{"compound": "wet-etch acid hydrolysis of the Si-O bond of Si(CF3)(OH)2-OSiH3 by H3O⁺ in water (cluster model of a low-κ film or silane monolayer)", "system": "3 further explicit waters, etchant at 1 mol/L, associative path", "method": "LC-ωPBE-D3(BJ)/SMD//B3LYP-D4", "remark": "this method missed its lab check; the change with temperature is unreliable; probably too high, as the hydronium must stay beside the bond", "decadic logarithm of the Eyring–Polanyi rate per bond in s⁻¹ at 80 °C with etchant at 1 mol dm⁻³": -1.7, "decadic logarithm of the Eyring–Polanyi rate per bond in s⁻¹ at 160 °C with etchant at 1 mol dm⁻³": -0.9}
{"compound": "NbCl5 adsorbate on Si-terminated NbSi2(10-12) bearing 9.8 H atoms nm⁻²", "system": "1.53 nm² cell", "method": "optB88-vdW//rev-vdW-DF2", "remark": "the same calculation in rev-vdW-DF2 missed its lab check on clean surfaces; the surface itself rearranges; the layer rearranges into a higher form than its reference, and a lower one may exist; it may split as it lands", "shift in adsorption energy vs. the clean surface (positive if weaker) [eV]": 0.98}
{"compound": "gaseous SnF(OH)2", "system": "name: fluorodihydroxotin", "method": "G0W0@ωB97X-D3(BJ)//ωB97X-D3(BJ)", "remark": "not checked against measurements", "binding energy of occupied level 13 counted down from the HOMO, degenerate levels counted once [eV]": 31.1, "binding energy of occupied level 14 counted down from the HOMO, degenerate levels counted once [eV]": 35.1}
{"compound": "4H-SiC", "space_group": "P63mc", "system": "Al on Si's site next to vanadium (V, which isn't a vacancy) on Si's site, 4H polytype, charge -1, spin 1/2, on the hexagonal site of Si and the quasi-cubic site of Si, about Cs symmetry, nucleus: C with 2 Si at 1.84 Å, 1 V at 1.92 Å and 1 Al at 2.00 Å, 1.92 Å from the atom with the most spin", "method": "DD-PBE0 on HSE06 geometries", "A_iso(¹³C) [MHz]": -20.2, "b(¹³C) (where A∥ = a + 2b) [MHz]": -2.15, "Voronoi spin population of the atom [electrons]": -0.021}